DFT results

r²SCAN+rVV10 predicts that the etch step (*Si)2(*SiCl)Si• + NF3(g) → (*Si)2(*SiCl)SiF + NF2(g) (the dangling bond taking F from NF3) on dimerized Si(100)-(2×1) with one terminal Si-Cl bond per dimer atom (computational cell spanning 1.18 nm² in the surface plane) (remark: not checked against measurements) has an E_ads = E(surface + reactant) − E(surface) − E(reactant) of -0.19 eV, an energy of reaction for infinitely separated reactants and products of -3.19 eV, a ΔE_rxn from isolated reactants to adsorbed products (before desorption) of -3.34 eV and an energy required to desorb the volatile reaction product of 0.15 eV.
HSE06-D3(BJ)//r²SCAN+rVV10 predicts that the reaction BH3(g) + Cl* → BH2* + HCl(g) (exchange with a surface group; the two bonds swap partners) at a surface Ge atom next to Si on chlorine-covered Si(001) with a (2×1) reconstruction (calculated in a cell of 2.36 square nanometers) (remark: not checked against measurements) has an E(pre-reaction complex) − E(surface) − E(gas-phase reactant) of -0.34 eV, an energy of reaction ΔE_r (reactants and products both separated) of 0.36 eV, an E(adsorbed products before desorption) − E(separated reactants) of -0.13 eV and an energy cost of releasing the product molecule from the surface into the gas phase of 0.50 eV.
ωB97M-V//r²SCAN+rVV10 gives the reaction O-H* + HfCl4 → O-HfCl3* + HCl (first ligand exchange) on dried amorphous SiO2, with strained, exposed Si and 1.4 free OH per nm² (cell cross-section 1.45 nm² parallel to the surface) (remark: not checked against measurements; one patch of a glass that a learned potential made) an adsorption energy before reaction, E(adsorbed) − E(separated) of -1.31 eV, an E_rxn (separated products vs. separated reactants) of -0.41 eV, an energy of reaction from isolated reactants to adsorbed products, before any product desorbs of -0.84 eV and an E_des (product) of 0.43 eV.
HSE06-D3(BJ)//r²SCAN+rVV10 gives the reaction N-H* + SiMe3(NMe2) → N-SiMe3* + HNMe2 (first ligand exchange) on aminated monoclinic HfO2(001), with 3.8 bridging NH2 and 3.8 bridging OH per nm² (1.06 nm² cell) (remark: not checked against measurements) an adsorption energy before reaction, E(adsorbed) − E(separated) of -0.86 eV, an E_rxn (separated products vs. separated reactants) of -0.46 eV, an energy of reaction from isolated reactants to adsorbed products, before any product desorbs of -0.92 eV and an E_des (product) of 0.46 eV.
RPBE//r²SCAN+rVV10 gives the etch step (*N)2(*NH)SiCl + HF(g) → (*N)2SiClF···*NH2 (HF adding across the Si-N back bond (to *NH)) on β-Si3N4(0001) with 6.0 NH2 and 6.0 NH per nm² (1.50 nm² cell) (remark: not checked against measurements) an E_ads = E(surface + reactant) − E(surface) − E(reactant) of -0.42 eV, a ΔE (separated reactants → product) of 0.78 eV and a reaction energy at the most favourable site found (product relative to separated reactants) of 0.72 eV.
rev-vdW-DF2//r²SCAN+rVV10 predicts that the reaction Ru(chd)(CO)3 → Ru(chd)(CO)2* + CO (neutral ligand's displacement; chd = 1,3-cyclohexadiene) on hydroxyl-covered α-Al2O3(0001) surface bearing 15.3 bridging OH groups nm⁻² (cell cross-section 1.37 nm² parallel to the surface) (remark: not checked against measurements) has an adsorption energy before reaction, E(adsorbed) − E(separated) of -0.64 eV, an E_rxn (separated products vs. separated reactants) of 1.37 eV, a reaction energy ΔE, separated reactants → separated products, at the most favorable site found of 0.70 eV, an energy of reaction from isolated reactants to adsorbed products, before any product desorbs of 1.13 eV and an E_des (product) of 0.23 eV.
rev-vdW-DF2//r²SCAN+rVV10 predicts that the reaction SiH4(g) → SiH3* + H* (dissociative adsorption; SiH3 goes to the P atom and H to the Ga atom) at the two atoms of one dimer (bare Ga and bare P) on bare GaP(001)(2×4) mixed-dimer surface (cell cross-section 2.36 nm² parallel to the surface) (remark: not checked against measurements) has an adsorption energy before reaction, E(adsorbed) − E(separated) of -0.19 eV and a reaction energy ΔE, separated reactants → product of -0.75 eV.
RPBE//r²SCAN+rVV10 predicts that the reaction CH3(g) + H* → CH4(g) (abstraction by a radical) at a surface C atom on H-covered diamond(001)-2×1 (cell cross-section 1.01 nm² parallel to the surface) (remark: not checked against measurements) has an adsorption energy before reaction, E(adsorbed) − E(separated) of 0.05 eV, an E_rxn (separated products vs. separated reactants) of -0.22 eV, an energy of reaction from isolated reactants to adsorbed products, before any product desorbs of -0.17 eV and an E_des (product) of -0.05 eV.
r²SCAN+rVV10 gives the ligand transfer F* + SiCl2(CH3)2 → Cl* + SiFCl(CH3)2, which hands Cl to a top Al atom (originally bonded to 5 F) on α-AlF3(01-12) at its fivefold site (1.92 nm² cell) (remark: not checked against measurements) an E_ads of the reactant prior to reaction (more negative = stronger binding) of -1.02 eV and an energy of reaction from the isolated reactants to the adsorbed products, without desorption of -1.20 eV.
ωB97M-V//r²SCAN+rVV10 predicts that the reaction AlCH3(g) + H* → AlH(CH3)* (insertion in a surface bond) at a surface Si atom on 4H-SiC(0001) covered with H (cell cross-section 0.98 nm² parallel to the surface) (remark: not checked against measurements) has an adsorption energy before reaction, E(adsorbed) − E(separated) of -0.25 eV and a reaction energy ΔE, separated reactants → product of -1.21 eV.
HSE06-D3(BJ)//r²SCAN+rVV10 with a ωB97M-V cluster correction gives the etch step (*Ge)(*GeH)2GeH + H2(g) → (*Ge)(*GeH)GeH2 + *GeH2 (H2 breaking the Ge-Ge chain bond) on hydrogen-terminated germanium (110) with one Ge-H bond per top-layer atom (computational cell spanning 1.36 nm² in the surface plane) (remark: not checked against measurements) an E_ads = E(surface + reactant) − E(surface) − E(reactant) of -0.04 eV and a ΔE (separated reactants → product) of 0.83 eV.
r²SCAN+rVV10 gives the reaction SiH4(g) + H* → SiH3* + H2(g) (exchange with a surface group; the molecule's H atom bonds to the surface group's H atom, and the rest of the molecule stays on the surface) at a surface P atom on H-covered, 2×2-reconstructed In0.5Ga0.5P(001) surface (every dimer bearing a single H, lateral cell area of 1.28 nm²) (remark: not checked against measurements; one random arrangement of the alloy) an adsorption energy before reaction, E(adsorbed) − E(separated) of -0.27 eV, an E_rxn (separated products vs. separated reactants) of 0.16 eV, an energy of reaction from isolated reactants to adsorbed products, before any product desorbs of 0.10 eV and an E_des (product) of 0.07 eV.
rev-vdW-DF2//r²SCAN+rVV10 gives the reaction O-H* + HfCl4 → O-HfCl3* + HCl (first ligand exchange) on hydroxylated (001) surface of anatase TiO2, bearing 4.7 terminal OH groups per square nanometre (cell cross-section 1.28 nm² parallel to the surface) (remark: not checked against measurements) an adsorption energy before reaction, E(adsorbed) − E(separated) of -1.11 eV, an E_rxn (separated products vs. separated reactants) of -0.57 eV, an energy of reaction from isolated reactants to adsorbed products, before any product desorbs of -0.86 eV and an E_des (product) of 0.30 eV.
rev-vdW-DF2//r²SCAN+rVV10 predicts that the reaction NH3(g) → NH2* + H* (dissociative adsorption; NH2 goes to the Ga atom and H to the N atom) at two bonded surface atoms (bare Ga and bare N) on clean GaN(11-20) surface (cell cross-section 1.14 nm² parallel to the surface) (remark: not checked against measurements) has an adsorption energy before reaction, E(adsorbed) − E(separated) of -1.61 eV and a reaction energy ΔE, separated reactants → product of -1.21 eV.